## Ga7AlAs8 in F-43m, Ta on Al's site, an ordered alloy
G0W0 from r²SCAN + r²SCAN relaxation energies results
remark: spin-orbit coupling matters here, and is left out; less sure for a partly filled d or f shell; a charge may not be stable; not converged with the cell's size; not checked against measurements
E(2+/1+) - E_VBM: 0.37 eV

## a-In–Ga–Zn–O with cation ratio In:Ga:Zn = 3:1:1, Ga atom (bonded to 4 O; to 6 O without the defect; 2.65 Å from the defect) at interstitial H (charge -1; as a hydroxyl; nearest metals Ga at 2.5 Å, In at 2.6 Å, In at 2.6 Å, Ga at 2.6 Å and In at 3.1 Å)
r2SCAN meta-GGA results
remark: such values missed their lab check; a learned potential made the glass; metals trap two of the electrons, and in HSE06 such forms are almost never as stable as charge +1
nuclear quadrupole coupling constant C_Q of ⁷¹Ga: -8.3 MHz
EFG asymmetry parameter η: 0.29

## oxygen vacancy in low-density amorphous InGaZnO4 (4.75 g/cm³), simulation cell of 168 atoms, sample ID 7, Fermi level at the conduction band bottom, energies vs. ½O2
HISS results
remark: a learned potential made the glass; not checked against measurements
minimum formation energy among the sites for charge 0: 2.59 eV

## wet-etch step in which aqueous H3O⁺ cleaves the Si-Si bond of the Si cluster model SiH2F-SiH3 by acid hydrolysis, with 3 extra explicit water molecules and 1 M etchant, via an associative route
r²SCAN-D4/SMD//B3LYP-D4 results
remark: this method missed its lab check; the change with temperature is unreliable; probably too high, as the hydronium must stay beside the bond
base-10 logarithm of the per-bond Eyring rate in s⁻¹ at 80 °C and an etchant concentration of 1 mol L⁻¹: -10.1
base-10 logarithm of the per-bond Eyring rate in s⁻¹ at 160 °C and an etchant concentration of 1 mol L⁻¹: -7.7